Calculated properties

Formula, Space group, System, Functional, Result, observed
NaCaClBr2, Cmcm, "I on the Br site, site fraction 1/12", HSE06, computed widest DOS gap near the Fermi level EF 5.070 eV; computed electronic gap between occupied and empty levels 5.070 eV, -
Mn2Cl2BrI, Cm, "neutral Br-on-I antisite, 24-atom cell", HSE06, computed widest DOS gap near the Fermi level EF 3.506 eV; computed electronic gap between occupied and empty levels 3.506 eV; cell spin magnetic moment 0.000 μ_B; highest spin magnetic moment among all atomic sites 4.630 μ_B, -
MgLu2TiO6, P21/c, -, r²SCAN+rVV10, computed widest DOS gap near the Fermi level EF 3.777 eV; computed electronic gap between occupied and empty levels 3.777 eV, -
zincblende gallium phosphide, -, -, r²SCANh, computed widest DOS gap near the Fermi level EF 2.304 eV; computed electronic gap between occupied and empty levels 2.304 eV, "band gap 2.3 eV (zinc-blende, indirect)"